{"compound": "InGa2N2As", "space_group": "P3m1", "system": "point defect V_Ga^× (next to 4 N), 48-atom cell", "method": "rMS-RPBEl", "maximum local spin moment [Bohr magnetons]": 0.173}
{"compound": "manganese zirconium oxide (MnZrO3)", "space_group": "R3c", "method": "GGA-PBEsol", "maximum local spin moment [Bohr magnetons]": 4.281}
{"compound": "magnesium cobalt chromium sulfide (MgCoCrS4)", "space_group": "Imma", "method": "WC", "maximum local spin moment [Bohr magnetons]": 2.824}
{"compound": "Fr2AgSbCl6", "space_group": "Fm-3m", "system": "point defect H_i^×, 30-atom cell", "method": "r²SCAN", "remark": "doubtful: two programs disagree under PBEsol", "maximum local spin moment [Bohr magnetons]": 0.811}
{"compound": "francium copper chloride (FrCuCl3)", "space_group": "C2/c", "method": "r²SCAN", "maximum local spin moment [Bohr magnetons]": 0.582}
{"compound": "nickel vanadium oxide (NiVO4)", "space_group": "C2/m", "system": "(001) facet, 6.0 Å film", "method": "r²SCAN+rVV10", "maximum local spin moment [Bohr magnetons]": 0.940}
{"compound": "Cu2MnSiSe4", "space_group": "I-42m", "method": "vdW-DF2", "maximum local spin moment [Bohr magnetons]": 4.134}
{"compound": "Pt6Pd6S23Cl", "space_group": "Cm", "method": "mBEEF", "maximum local spin moment [Bohr magnetons]": 0.200}
{"compound": "lithium thallium iron fluoride (LiTl2FeF6)", "space_group": "Fm-3m", "method": "r²SCAN", "maximum local spin moment [Bohr magnetons]": 4.165}
{"compound": "Mn2Ni3 intermetallic", "space_group": "C2/m", "method": "r²SCAN", "maximum local spin moment [Bohr magnetons]": 2.401}
{"compound": "ordered W0.4Mo0.6Se2", "system": "point defect P_Se (site 2 of 5) in a sheet, 1 in 20", "method": "HSE", "remark": "doubtful: the result may have an error that comes from the set-up or the analysis", "maximum local spin moment [Bohr magnetons]": 0.295}
{"compound": "barium molybdenum fluoride (BaMoF6)", "space_group": "R-3m", "method": "r²SCAN+D3(BJ)-ATM", "maximum local spin moment [Bohr magnetons]": 1.289}
{"compound": "NiSeO3", "space_group": "Pnma", "method": "r²SCAN+rVV10", "remark": "not the ground state", "maximum local spin moment [Bohr magnetons]": 1.701, "lab value": "ordered moment = 2.11 μB (perovskite, for Ni, 2.3 K, neutron powder diffraction)"}
{"compound": "Cs2TlVF6", "system": "(110) film, about 13 Å thick, with H for the outermost F", "method": "r²SCAN", "remark": "doubtful: the cell isn't fully relaxed", "maximum local spin moment [Bohr magnetons]": 1.635}
{"compound": "vanadium aluminum chloride (VAl2Cl8)", "space_group": "C2/c", "method": "DFT-LDA", "maximum local spin moment [Bohr magnetons]": 2.778}
{"compound": "Sr2Mn2OSe2F2", "space_group": "I4/mmm", "method": "SOGGA", "maximum local spin moment [Bohr magnetons]": 4.152}